DFT results

PdAuBi6 (R-3) | DFT (PBEsol) (remark: without LO-TO splitting) | top zone-centre optical mode: 153 cm^-1
Ni₂MgCa₂ (Immm) | PET-OMat-S (machine-learned potential) (remark: without LO-TO splitting) | top zone-centre optical mode: 255 cm^-1
GaPdRh (I4mm) | PET-OMAD-S (machine-learned potential) (remark: without LO-TO splitting) | top zone-centre optical mode: 226 cm^-1
Pd₂LaSrAs₂ (P-3m1) | DFT (PBEsol) (remark: without LO-TO splitting) | top zone-centre optical mode: 219 cm^-1
Ni₃PtSc₄ (R-3m) | MACE-MPA-0 (machine-learned potential) (remark: without LO-TO splitting) | top zone-centre optical mode: 221 cm^-1
CuRu₃Ta₂Ti₂ (R3m) | MACE-MPA-0 (machine-learned potential) (remark: without LO-TO splitting) | top zone-centre optical mode: 239 cm^-1
ScZrBi (P4/nmm) | MACE-MPA-0 (machine-learned potential) (remark: without LO-TO splitting) | top zone-centre optical mode: 200 cm^-1
Y6RuRh5 (Cmmm) | PET-OMat-S (machine-learned potential) (remark: without LO-TO splitting) | top zone-centre optical mode: 217 cm^-1